Simulation summary

F (CN = 3) in HfO2 (t = 3 nm) on a SiO2 IL (tIL = 1.6 nm, dipole = +0.2 V) by HSE06 trap levels in a multiphonon trap-assisted tunnelling and Tsu-Esaki device model → base-10 logarithm of the gate leakage current density in A·cm⁻² -5.22